DFT results

Formula, Symmetry, Case, Theory, Remark, Result
monoclinic In₂Se₅, Cc, -2% [100] uniaxial strain, HSE06+D3(BJ), -, calculated minimum vertical band gap 2.084 eV
tetragonal CdHgZn₂S₄, I-42m, -, PET-MAD-S 1.6 (machine-learned potential), -, bulk elastic modulus 66 GPa
tetragonal Bi₅CN₄, I4/m, -, DFT (PBEsol), -, V/N 16.8 Å³/atom
Ti8Co6PdPt, P2/m, -, r2SCAN meta-GGA, -, bulk elastic modulus 164 GPa
cubic MoNi₇, Fm-3m, -, MS-PBEl, -, DOS near E_F (about ±0.2 eV) 1.078 states/eV per atom; spin polarization around the Fermi energy -34.01 %; largest on-site spin moment 0.942 μB
monoclinic Na₃Mn₂BiO₆, C2/m, under an applied pressure of 10 GPa, PBE0-1/3, -, calculated band gap 3.73 eV
Tl2LiMnH6, P-3m1, -, MS-B86bl, -, V/N 13.6 Å³/atom
orthorhombic C₃H₂₀N₄O₁₀, Fmm2, under an applied pressure of 1 GPa, PBEsol+D3, doubtful, hole eff. mass (directional harmonic avg.) 5.834 m0
monoclinic Sc₅HfN₆, C2/m, -0.5% [100] uniaxial strain, TM, -, DOS near E_F (about ±0.4 eV) 0.123 states/eV per atom
trigonal CdHgZn₄O₆, P3m1, -, DFT (PBEsol), -, C44 13.05 GPa; Poisson's ratio ν_H in the Hill approximation 0.412; longitudinal sound velocity v_l (polycrystalline) 4.672 km/s; polycrystalline transverse sound velocity 1.811 km/s; Debye temperature from elastic wave velocities 257.8 K
tetragonal TiAu₄, I4/m, +1% (001) biaxial strain, DFT-LDA, "doubtful: the average over energy may be far from the value at the Fermi level itself, and can even change the other way", DOS near E_F (about ±0.2 eV) 0.636 states/eV per atom
trigonal PtCo₄Ni, P3m1, -, r2SCAN meta-GGA, -, net magnetization 1.40 Bohr magnetons per atom